Simulation summary

Calculations on a Ga vacancy with added 2 H near the interface of amorphous HfO2 on amorphous InGa3Zn2O8 (3.0 Å into the amorphous InGa3Zn2O8 from interface 1) with HISS (remark: one site in one model; a metastable level in HSE06; the glass itself may hold the carrier; the passivant doesn't stay bonded at the defect; includes a wider rearrangement of the stack; an unsure charge correction; the same calculation in HSE06 missed its lab check) yield an ε(+1/0) − E_VBM, a-InGa3Zn2O8 of 3.04 eV.
With HSE06, we obtain for an O vacancy with added H near the interface of amorphous Al2O3 on amorphous InGa3Zn2O8 (0.3 Å into the amorphous InGa3Zn2O8 from interface 1) (remark: one site in one model; one charge is only metastable; the passivant doesn't stay bonded at the defect; includes a wider rearrangement of the stack; its depth differs with its charge; this method missed its lab check) an ε(+3/+2) − E_VBM, a-InGa3Zn2O8 of 5.14 eV.